Calculated properties

Task: estimate the harmonic transition-state theory on optB88-vdW//rev-vdW-DF2 result for the reaction Mo(PF3)6* → Mo(PF3)5* + PF3* on Si-terminated tetragonal MoSi2(112) precovered with 2.4 H per nm² (1.65 nm² cell) (remark: the same calculation in rev-vdW-DF2 missed its lab check on clean surfaces' barriers; may be too fast, as any rise to the separated fragments isn't counted).
Answer: base-10 logarithm of the forward reaction rate constant in s⁻¹ at 200 °C 0.8, base-10 logarithm of the forward reaction rate constant in s⁻¹ at 300 °C 3.0, base-10 logarithm of the forward reaction rate constant in s⁻¹ at 400 °C 4.5 and log10 of the reactive sticking probability at 300 °C, assuming no blocking by the layer -8.5

Q: What does DFT-r2SCAN give for an O atom (bonded to 1 Ga and 3 Zn; 2.88 Å from the defect) at an O vacancy with one H 3.2 Å away (charge -1; as H on metal; the missing O was bonded to 1 In, 1 Ga and 2 Zn; the metals nearest to the vacant site are Ga at 1.5 Å, In at 1.9 Å, Zn at 2.2 Å, In at 3.0 Å and In at 3.6 Å) in In-Ga-Zn oxide (amorphous, 2:1:2 metal atomic ratio) (remark: not checked against measurements; a learned potential made the glass; metals trap two of the electrons, and in HSE06 such forms are almost never as stable as charge +1; without the cell's charged background, about 0.2 eV higher per unit of positive charge; with the core hole its sign may differ)?
A: The O 1s XPS binding energy shift (initial-state approximation) referenced to the mean of all O sites in the defect-free film is 0.34 eV and the O 1s binding energy shift in the initial-state approximation, relative to the same atom without the defect is 0.11 eV.

Q: What does HSE06 at r²SCAN's lattice give for Mg on In's site next to P on In's site in zinc-blende InP in F-43m (charge +1, Cs symmetry, local vibrational mode: the 2nd highest of 12 found about its light atoms) (remark: further local modes may be missing)?
A: The harmonic vibrational frequency (64-site supercell, single k-point) is 399 cm⁻¹.

Task: estimate the rev-vdW-DF2 result for subsurface B interstitial at the Si-terminated NiSi2(111) surface (2.0 B atoms/nm², lowest-energy site within 2.58 Å below the surface) (remark: a host atom moved far off its site; metastable, as a structure with a displaced host atom lies lower).
Answer: maximal displacement magnitude among host atoms 1.29 Å and strain energy in the host matrix 2.38 eV